| crystal | symmetry | case | theory | mean outward shift of the defect site's first shell of neighbours [Å] | largest shift of a host atom [Å] |
|---|---|---|---|---|---|
| Ti$_{4}$IrRh | P4/mmm | neutral Rh on the Ir site ($\mathrm{Rh_{Ir}}$), 24-atom cell | r2SCAN meta-GGA | -0.003 | 0.010 |